Simulation summary

| compound | space group | system | functional | remark | result |
|---|---|---|---|---|---|
| bare platinum(111) | - | reaction [C4H9S]* + MoO2Cl2 → Cl* + [C4H9S]MoO2Cl at a full inhibitor layer of butanethiol (bound by BuSH → C4H9S* + ½ H2; 5.4 per nm²), less one molecule per cell,, 1.67 nm² cell, gas at 10 Pa | transition-state theory on optB88-vdW//r2SCAN+rVV10 | not checked against measurements; from a constrained structure, not a true saddle; the products lie above the transition state; the top may be a constrained point on the way into the layer; with estimated vibrations | log10 of the reaction probability per collision (400 °C) -9.2 |
| non-crystalline In–Ga–Zn oxide with [In]:[Ga]:[Zn] = 1:1:2 | - | Zn atom (with a share of the trapped electrons; neighbours O at 2.00, 2.18 and 2.19 Å; nearest metal In at 2.56 Å; 1.62 Å from the defect) at an O vacancy holding one H (charge -1; as H on metal; the missing O was bonded to 1 In and 2 Zn; nearest metals Zn at 1.6 Å, Zn at 1.9 Å, In at 2.0 Å, Zn at 3.0 Å and Zn at 3.1 Å) | HSE06 on r2SCAN geometries | such values missed their lab check; a learned potential made the glass; it may ionize in a larger cell; metals trap two of the electrons, and in HSE06 such forms are almost never as stable as charge +1 | quadrupole coupling C_Q of ⁶⁷Zn -23.9 MHz; field-gradient asymmetry η 0.76 |
| gaseous Ru(EtCp)Me⁻ | - | doublet, anion of: (ethylcyclopentadienyl)(methyl)ruthenium | r2SCAN-D4//ωB97X-D3(BJ) | a ground state's spin is unsure | electronic energy of the quartet relative to the doublet 0.19 eV |
| B2 Ir1 Mo2 | Pnnm | r2SCAN structure, axes c < a < b | r2SCAN + SOC | - | mean Fermi velocity 3.12 ×10⁵ m/s |
| gas-phase dissociative ionization e⁻ + Hf(NMe2)3(OiPr) → Hf(NMe2)2(OiPr)⁺ + NMe2 + 2 e⁻ | - | - | PBE0-D3(BJ)//ωB97X-D3(BJ) | not checked against measurements | thermochemical threshold energy at 0 K 9.30 eV |
| zinc-blende-type AlN alloyed with Ca and V at cation fractions of 4.17% and 2.08%, respectively | - | stress-free, one quasi-random Al45Ca2VN48 cell | HSE06 on r2SCAN+rVV10 geometries | not checked against measurements | highest filled level relative to the wurtzite phase's (aligned at the anions) 0.57 eV; lowest empty level relative to the wurtzite phase's (aligned at the anions) -0.08 eV |
| elementary step Al(C2H5)3F* → Al(C2H5)2F* + C2H5* on IrAl(110) with mixed Al/Ir termination | - | - | optB88-vdW//rev-vdW-DF2 | the same calculation in rev-vdW-DF2 missed its lab check; a bond is so stretched that an adsorbate may be little more than its pieces | activation barrier from the adsorbed reactant 0.19 eV |
| shorted MFM stack of VN(110)/o-Hf0.5Zr0.5O2(001) (Pca21)/VN(110) | - | 8 cation planes thick, ordered alloy, rock-salt VN strained to fit the film, single domain, polarization counted from cubic fluorite | RPBE on r2SCAN+rVV10 geometries | not checked against measurements; the electrode is strained by up to 6.4%; an electrode reconstructed; an interface reacted | out-of-plane electric field in the film (negative if it opposes the polarization) -1.6 MV/cm |
| 3-hexyne adsorbed on amorphous Si3N4 with 4.3 NH2 and 4.3 NH per nm² | - | coverage 0.86 per nm², intact | r2SCAN+rVV10 | not checked against measurements; one small patch, and a learned potential made the glass; the surface is metastable, as it has a lower form; at best metastable, as a reacted form is lower in r2SCAN+rVV10 | adsorption energy (negative if bound) -0.74 eV |
| hydrogenated amorphous silicon, with 10% H (modelled as H12Si108) | - | one NH3 molecule, at one cell's bottleneck, centred 1.72 Å from the nearest atom of the undisturbed glass, closest contact H to H 1.70 Å | transition-state theory on r2SCAN+rVV10 | not checked against measurements; a learned potential made the glass; for the intact gas, which may also react with the glass; what the saddle joins is unconfirmed; a lower path may be missing; the top is approximate, as no saddle converged; uncertain by an order of magnitude or more; a real film may be far more permeable | log10 of the permeability in mol/(m s Pa) (that cell's, dilute gas, 200 °C) -32.8; log10 of the permeability in mol/(m s Pa) (that cell's, dilute gas, 400 °C) -27.6 |
| dissociation of adsorbed BF3 into adsorbed BF2 and F on W(110) | - | - | r2SCAN+rVV10//rev-vdW-DF2 | the same calculation in rev-vdW-DF2 missed its lab check | activation barrier from the adsorbed reactant 0.40 eV; energy of the transition state relative to the gas-phase reactant -0.54 eV |
| H-terminated GaP(001)-(2×2) | - | reaction CH3(g) + H* → CH4(g) (abstraction by a radical) at a surface P atom, one H on each dimer, 1.18 nm² cell | HSE06-D3(BJ)//r2SCAN+rVV10 | r2SCAN+rVV10 missed its lab check on barriers; no saddle was found | overall barrier (largest rise from any state to a later one, desorption included) 0.20 eV |
| monoclinic hafnium oxide | - | La atom occupying a Hf lattice site (La(Hf)), charge -1 | r2SCAN | - | Bader charge of O (one atom 2.2 Å from the defect's centre) -1.29 e; Bader charge of O (mean over 2 atoms 2.3 Å from the defect's centre) -1.31 e; Bader charge of O (mean over 3 atoms 2.4 Å from the defect's centre, the lower in value of 2 sorts there) -1.35 e; Bader charge of O (one atom 2.4 Å from the defect's centre, the higher in value of 2 sorts there) -1.29 e; Bader charge of Hf (one atom 3.4 Å from the defect's centre) 2.63 e; Bader charge of Hf (mean over 5 atoms 3.5 Å from the defect's centre) 2.64 e |
| amorphous InGaZnO4 (cooled at 270 K/ps) | - | O atom (bonded to 1 In and 2 Ga at 1.81 to 2.13 Å), defect-free, quenched sample 1 | HSE06 on r2SCAN geometries | such values missed their lab check; a learned potential made the glass | quadrupole coupling C_Q of ¹⁷O 5.88 MHz |
| gas-phase reaction Sb(OtBu)3 + H2O → Sb(OH)(OtBu)2 + tBuOH | - | - | ωB97M-V//PBE0-D3(BJ) | not checked against measurements | reaction enthalpy at 298 K 2.0 kJ/mol; Gibbs energy of reaction at 298 K and 1 bar -11 kJ/mol; Gibbs energy of reaction at 500 K and 1 bar -22 kJ/mol; Gibbs energy of reaction at 700 K and 1 bar -33 kJ/mol |
| intermediate in the aqueous oxidation of the Si-H bond of Si(OSiH3)3-H (a cluster model of silicon's native oxide) by H2O2 with HCl | - | 3 further explicit waters, etchant at 1 mol/L, its parts already together, multistep oxidation; at this point: adduct | ωB97M-V/SMD//B3LYP-D4 | - | Si-H Wiberg bond order (bond to the leaving group) 0.80; intrinsic atomic orbital charge on the central Si 1.61 e; intrinsic atomic orbital charge on the leaving H -0.22 e |
| V_N near the interfaces of Si3N4 on polar-terminated GaN | - | 1.4 Å into the GaN from interface 1, the Ga face, (0001), of GaN against Si3N4, total charge +2, reaction: H in the N vacancy → the vacancy + H on a nearby anion | r2SCAN + transition-state theory with a kT/h prefactor | one path at one site in one model; not checked against measurements | log10 of the zero-point-corrected forward rate per second (at 125 °C) -16.4; log10 of the zero-point-corrected forward rate per second (at 400 °C) -4.2; log10 of the zero-point-corrected reverse rate per second (at 125 °C) -1.9; log10 of the zero-point-corrected reverse rate per second (at 400 °C) 4.4 |
| Sn–Os pair (neutral atoms, isolated) | - | lowest electronic state found, classical scattering by the repulsive part of the potential, by centre-of-mass energy | scalar-relativistic MP2 | not checked against measurements | momentum-transfer cross section (at 100 eV) 5.57 Å² |
| the reaction SiHCl* → SiCl* + H* on Si-terminated ZrSi2(021) (axes c < a < b) | - | - | rev-vdW-DF2 | the barrier may be too low, as DFT didn't follow the whole path | Si-H distance in the transition state (breaking bond) 1.81 Å; magnitude of the transition state's imaginary frequency (rigid slab) 143 cm-1; net Bader charge on the adsorbate in the transition state -0.52 e; zero-point correction to the forward barrier -0.09 eV |
| monoclinic zirconia | P21/c | Hg atom occupying a Zr lattice site (Hg(Zr)), net spin 1 μB at charge +1 and 0 μB at charge 0, in a metastable form at charge +1 | r2SCAN | such energies were too low in their lab check | vertical emission energy if radiative (electron capture at charge +1) 2.83 eV |
| polar orthorhombic (Pca21) Hf0.5Zr0.5O2 with Ca on 3.12% of the cation sites and compensating vacancies on 1.56% of the O sites | - | (111) film at -1% biaxial strain, one quasi-random Zr16Hf15CaO63 cell, uniform polarization reversal with the polar and spacer layers swapping roles | LDA | not checked against measurements | switching barrier 51.0 meV per formula unit; energy of the reversed state relative to the start, with the dopants left in place 24.2 meV per formula unit; spontaneous polarization (half the charge switched along c) 53.4 μC/cm² |
| the reaction Rh(C2H4)2(acac)(g) + 3 H2O(g) → Rh(s) + 2 C2H4(g) + 5 CO(g) + 13/2 H2(g) | - | acac: acetylacetonate | ωB97M(2) with measured sublimation enthalpies | the same calculation in ωB97M-V missed its lab check | reaction enthalpy at 298 K 5.75 eV |
| gas-phase dissociative ionization e⁻ + MoCp(allyl)(CO) → MoCp(allyl) + CO⁺ + 2 e⁻ | - | - | B2GP-PLYP-D3(BJ)//ωB97X-D3(BJ) | not checked against measurements; a ground state's spin is unsure | thermochemical threshold energy at 0 K 16.25 eV |
| non-crystalline In–Ga–Zn oxide with [In]:[Ga]:[Zn] = 4:1:1 | - | O atom (bonded to 4 In at 2.11 to 2.63 Å), defect-free, quenched sample 4 | r2SCAN with semicore states | such values missed their lab check; a learned potential made the glass | quadrupole coupling C_Q of ¹⁷O -3.31 MHz |